First-principles data

| formula | symmetry | case | functional | remark | result |
|---|---|---|---|---|---|
| monoclinic ZrO2 | P21/c | Nb on Zr's site next to interstitial F, charge -2, spin 1, about C1 symmetry, nucleus: O with 3 Zr at 2.15 to 2.26 Å and 1 Nb at 2.18 Å, 2.18 Å from the atom with the most spin | DFT-HSE06 | - | isotropic ¹⁷O hyperfine constant A_iso 0.93 MHz; electron–nuclear dipolar coupling constant T for ¹⁷O (A∥ = A_iso + 2T) 2.09 MHz; ¹⁷O quadrupole coupling constant 0.97 MHz; EFG asymmetry (Vxx − Vyy)/Vzz 0.86; N↑ − N↓ in the atom's Voronoi cell 0.065 electrons; p contribution to the site's PAW-sphere spin magnetisation 0.012 electrons |
| fluorinated wurtzite ZnO(10-10), with 11.9 F per nm² | - | O atom (in C5H7O2; bonded to C, and to 2 Zn of the surface) of reacted acetylacetone (enol) (split into C5H7O2 (on Zn) and H (on O)), coverage 0.75 per nm² | PBEsol ΔSCF on r2SCAN+rVV10 geometries | not checked against measurements; the surface is metastable, as it has a lower form; other products may be lower | O 1s core-electron binding energy (CEBE) shift referenced to O attached to C in an isolated Hacac molecule 0.70 eV |
| rock-salt magnesium oxide | - | complex formed by an O-site vacancy and Mg-site Sc, charge 0, spin 1/2, about C2v symmetry, nucleus: Sc with 5 O at 2.13 to 2.25 Å, part of the defect and with the most spin | DFT-HSE06 | not checked against measurements | scandium-45 quadrupole coupling constant (QCC) 6.38 MHz; EFG asymmetry (Vxx − Vyy)/Vzz 0.32 |
| an extra Zr atom in amorphous TiB2 | - | relaxed from the largest voids, mean over sites | PBEsol on r2SCAN geometries | the same calculation in r2SCAN missed its lab check; a learned potential made the glass; an estimate, as the glass settled further at some sites; single hops understate the barrier to diffusion | solution energy at the saddle point of the lowest-barrier hop, relative to bulk Zr 2.46 eV |
| Zr-site Ti in the TiN(111)/o-phase Hf0.5Zr0.5O2/TiN(111) capacitor enriched in O by 5.6 atoms/nm² | - | at interface 2, 3.0 Å from the electrode's outer plane, bonded to 6 O, 6.3×10¹³ per cm² | DFT-PBEsol | one site in one model; not checked against measurements | formation energy at the electrode Fermi energy with respect to hexagonal close-packed Ti and Zr 1.20 eV |
| cubic indium phosphide | F-43m, #216 | In-site Cd, ground-state configuration in each charge state | DD-r2SCAN | - | relaxation volume for q = -1, EF at the VBM -0.5 Å³; trace of the relaxation volume tensor for q = -1, EF at the CBM -14.5 Å³; sensitivity of the defect formation energy to biaxial tensile strain in the (001) plane, charge state -1, electron chemical potential at the VBM 2 meV/%; rate of change of formation energy with axial tensile strain, stress applied along [110] only, charge -1, electron chemical potential at the valence band maximum 1 meV/% |
| CuCl(s) | F-43m | etch reaction CuCl(s) + THF(g) → CuCl(THF)(g) | r2SCAN+rVV10 | - | overall reaction energy, normalized per atom removed 1.00 eV |
| ruthenium aluminide | Pm-3m, #221 | interstitial H paired with interstitial O, CsCl-structured host, 108-site supercell, separation 3.95 Å, disjoint first-neighbour shells, local environment of H: 2 Ru, 2 Al and of O: 2 Al | DFT-r2SCAN | - | change in total relaxation volume on association of the two defects -0.1 Å³; max. displacement of a matrix atom 0.32 angstrom; net Bader charge of hydrogen -0.52 e; minimum H-Ru distance 1.68 angstrom; net Bader charge of oxygen -1.42 e; minimum O-Al distance 1.80 angstrom |